Simulation summary

When KMgCl3 [Pm-3m] is calculated with r2SCAN shifted to the HSE06 gap, the optical absorption edge at 10 μm⁻¹ (direct transitions only) is 7.41 eV, the direct-transition absorption coefficient α(589 nm) is 0.00 per μm and the ideal solar conversion efficiency of a 0.5 micron thick PV cell without phonon-assisted absorption is 0.0 %.
We ran r2SCAN meta-GGA on Ti3TaRh4 [Pmma] and found that its average Bader volume of Ti is 9.7 Å³, its average Bader volume of Ta is 14.0 Å³ and its average Bader volume of Rh is 19.3 Å³.